DFT results

crystal	system	theory	remark	result
underdense amorphous InGaZnO4 of density 4.75 g/cm³	Zn atom (bonded to 4 O; 2.87 Å from the defect) at an O vacancy holding one H (charge +1; as H on metal; the missing O was bonded to 2 In and 1 Zn; nearest metals In at 2.1 Å, Zn at 2.5 Å, In at 2.6 Å, Zn at 2.9 Å and Zn at 3.7 Å)	r2SCAN	such values missed their lab check; a learned potential made the glass	zinc-67 quadrupolar coupling C_Q 38.0 MHz; EFG asymmetry parameter η 0.44
non-crystalline In–Ga–Zn oxide with [In]:[Ga]:[Zn] = 1:1:2	Zn atom (bonded to 3 O; to 4 O without the defect; 1.65 Å from the defect) at an O vacancy (charge 0; the missing O was bonded to 1 Ga and 2 Zn; nearest metals Ga at 1.5 Å, Zn at 1.6 Å, Zn at 1.7 Å, Zn at 3.2 Å and Ga at 3.3 Å)	r2SCAN	such values missed their lab check; a learned potential made the glass	zinc-67 quadrupolar coupling C_Q 16.9 MHz; EFG asymmetry parameter η 0.28
amorphous Ga-Zn-O with Ga:Zn = 5:1	Zn atom (bonded to 5 O at 1.96 to 2.26 Å), non-defective cell, melt-quench realization 1	r2SCAN with semicore states	such values missed their lab check; a learned potential made the glass	zinc-67 quadrupolar coupling C_Q 16.0 MHz
non-crystalline In–Ga–Zn oxide with [In]:[Ga]:[Zn] = 1:1:4	Zn atom (bonded to 4 O; 3.59 Å from the defect) at an O vacancy holding one H (charge +1; as H on metal; the missing O was bonded to 4 Zn; nearest metals Zn at 2.1 Å, Zn at 2.3 Å, Zn at 2.4 Å, Zn at 2.6 Å and Zn at 3.3 Å)	r2SCAN	such values missed their lab check; a learned potential made the glass; includes a lasting rearrangement of the glass	zinc-67 quadrupolar coupling C_Q -22.4 MHz; EFG asymmetry parameter η 0.51
amorphous Ga-Zn oxide (Ga:Zn = 1:2)	Zn atom (bonded to 4 O; 2.53 Å from the defect) at interstitial H (charge +1; as a hydroxyl; nearest metals Zn at 2.5 Å, Zn at 2.5 Å, Zn at 2.5 Å, Zn at 2.9 Å and Ga at 2.9 Å)	LAK on r2SCAN geometries	such values missed their lab check; a learned potential made the glass	zinc-67 quadrupolar coupling C_Q 27.0 MHz
non-crystalline In–Ga–Zn oxide with [In]:[Ga]:[Zn] = 2:1:2	Zn atom (bonded to 4 O; 3.30 Å from the defect) at interstitial H (charge -1; as a hydroxyl; nearest metals Zn at 2.4 Å, In at 2.5 Å, Zn at 2.7 Å, Zn at 2.7 Å and In at 2.9 Å)	HSE06 on r2SCAN geometries	such values missed their lab check; a learned potential made the glass; metals trap two of the electrons, and in HSE06 such forms are almost never as stable as charge +1; includes a lasting rearrangement of the glass	zinc-67 quadrupolar coupling C_Q 28.9 MHz
non-crystalline In–Ga–Zn oxide with [In]:[Ga]:[Zn] = 1:3:6	Zn atom (bonded to 4 O; 2.47 Å from the defect) at interstitial H (charge +1; as a hydroxyl; nearest metals Zn at 2.5 Å, Zn at 2.5 Å, In at 2.7 Å, Ga at 2.9 Å and Zn at 3.0 Å)	LAK on r2SCAN geometries	such values missed their lab check; a learned potential made the glass; the structure isn't a minimum in HSE06; the sign means little, as η is near 1	zinc-67 quadrupolar coupling C_Q -26.4 MHz
amorphous In-Zn-O with In:Zn = 1:2	Zn atom (bonded to 4 O at 1.94 to 2.03 Å) (the higher in coupling of 2 such), non-defective cell, melt-quench realization 2	r2SCAN	such values missed their lab check; a learned potential made the glass	zinc-67 quadrupolar coupling C_Q 11.8 MHz; EFG asymmetry parameter η 0.61
non-crystalline In–Ga–Zn oxide with [In]:[Ga]:[Zn] = 2:3:1	Zn atom (bonded to 4 O at 1.91 to 2.11 Å), non-defective cell, melt-quench realization 2	LAK on r2SCAN geometries	such values missed their lab check; a learned potential made the glass	zinc-67 quadrupolar coupling C_Q 15.8 MHz
amorphous In-Ga-Zn oxide (In:Ga:Zn = 5:1:6)	Zn atom (bonded to 5 O at 1.96 to 2.19 Å), defect-free, quenched sample 2	LAK on r2SCAN geometries	such values missed their lab check; a learned potential made the glass	zinc-67 quadrupolar coupling C_Q -19.0 MHz
non-crystalline In–Ga–Zn oxide with [In]:[Ga]:[Zn] = 3:1:2	Zn atom (bonded to 4 O; 3.64 Å from the defect) at an O vacancy (charge +2; the missing O was bonded to 1 In, 1 Ga and 2 Zn; nearest metals Zn at 2.3 Å, In at 2.7 Å, Zn at 2.7 Å, Ga at 2.9 Å and Ga at 3.3 Å)	LAK on r2SCAN geometries	such values missed their lab check; a learned potential made the glass	zinc-67 quadrupolar coupling C_Q -18.7 MHz
amorphous Ga-Zn-O with Ga:Zn = 1:5	Zn atom (bonded to 4 O; 3.46 Å from the defect) at an O vacancy holding one H (charge -1; as H on metal; the missing O was bonded to 4 Zn; nearest metals Zn at 1.4 Å, Zn at 1.6 Å, Zn at 1.8 Å, Zn at 2.2 Å and Zn at 3.6 Å)	LAK on r2SCAN geometries	such values missed their lab check; a learned potential made the glass; metals trap two of the electrons, and in HSE06 such forms are almost never as stable as charge +1	zinc-67 quadrupolar coupling C_Q -15.3 MHz
non-crystalline In–Ga–Zn oxide with [In]:[Ga]:[Zn] = 5:1:3	Zn atom (bonded to 4 O; 2.91 Å from the defect) at an O vacancy holding one H (charge +1; as H on metal; the missing O was bonded to 3 In and 1 Zn; nearest metals Zn at 1.6 Å, In at 2.1 Å, In at 2.6 Å, Zn at 3.0 Å and In at 3.0 Å)	HSE06 on r2SCAN geometries	such values missed their lab check; a learned potential made the glass	zinc-67 quadrupolar coupling C_Q -20.4 MHz
non-crystalline In–Ga–Zn oxide with [In]:[Ga]:[Zn] = 3:1:1	Zn atom (bonded to 4 O; 3.43 Å from the defect) at an O vacancy (charge 0; the missing O was bonded to 2 In and 1 Zn; nearest metals In at 1.7 Å, Zn at 1.8 Å, In at 1.9 Å, In at 3.3 Å and Zn at 3.3 Å)	r2SCAN	such values missed their lab check; a learned potential made the glass; it may ionize in a larger cell; includes a lasting rearrangement of the glass	zinc-67 quadrupolar coupling C_Q 31.7 MHz; EFG asymmetry parameter η 0.53
non-crystalline In–Ga–Zn oxide with [In]:[Ga]:[Zn] = 2:1:1	Zn atom (bonded to 5 O; 3.15 Å from the defect) at an O vacancy (charge +2; the missing O was bonded to 3 In and 1 Zn; nearest metals In at 2.1 Å, In at 2.4 Å, Zn at 2.5 Å, In at 2.8 Å and Zn at 3.1 Å)	r2SCAN	such values missed their lab check; a learned potential made the glass; includes a lasting rearrangement of the glass; the sign means little, as η is near 1	zinc-67 quadrupolar coupling C_Q -22.9 MHz; EFG asymmetry parameter η 0.98
non-crystalline In–Ga–Zn oxide with [In]:[Ga]:[Zn] = 4:2:3	Zn atom (bonded to 5 O at 2.00 to 2.26 Å), non-defective cell, melt-quench realization 5	HSE06 on r2SCAN geometries	such values missed their lab check; a learned potential made the glass	zinc-67 quadrupolar coupling C_Q 21.2 MHz